First-principles data

DFT (r2SCAN) predicts that the (010) surface of α-BeH2 [Ibam] has a surface formation energy of 0.22 J m-2.